We ran DFT-HSE06 on 3C-carborundum in No. 216 and found that its calculated band gap E_g is 2.22 eV. In experiments on it, the band gap is 2.3 eV (β (cubic, 3C)).

We ran GW (G0W0 from r2SCAN) on monoclinic NaVO₂(OH)₂ in No. 7 and found that its calculated band gap E_g is 5.70 eV.

We ran r2SCAN+U on triclinic Mn₂FeMoO₆ in No. 1 and found that its calculated band gap E_g is 0.89 eV.

When tetragonal LiGaSi₂N₄ in No. 82 is calculated with DFT-HSE06, the calculated band gap E_g is 4.58 eV.

When trigonal Rb₂Ag₃P₂ in No. 156 is calculated with DFT-r2SCAN, the calculated band gap E_g is 0.85 eV.

When rock-salt caesium fluoride is calculated with GW (G0W0 from r2SCAN), the calculated band gap E_g is 9.06 eV. As measured, it has a band gap of 9.9 eV (rocksalt).

When orthorhombic Rb₂C₂O₄ (dirubidium oxalate) in No. 55 is calculated with DFT-HSE06, the calculated band gap E_g is 4.75 eV.

We ran r2SCAN+rVV10 on orthorhombic ThTeSe in No. 62 and found that its calculated band gap E_g is 0.28 eV.

We ran DFT-r2SCAN on cubic Mg(CN)₂ in No. 215 and found that its calculated band gap E_g is 6.90 eV.

When Pb3(BO3)2 in R-3c is calculated with DFT-r2SCAN, the calculated band gap E_g is 3.36 eV.

When rosiaite-type calcium metaantimonate is calculated with DFT-HSE06, the calculated band gap E_g is 4.89 eV. Measurements on it find a band gap of 3.6 eV (layered structure).

When rhombohedral MgSiO₃ (magnesium metasilicate) in No. 161 is calculated with DFT-r2SCAN, the calculated band gap E_g is 6.44 eV. When MgSiO3 (enstatite, Pbca) is measured, the band gap is 8.8 eV (300 K, normal-incidence specular reflectance).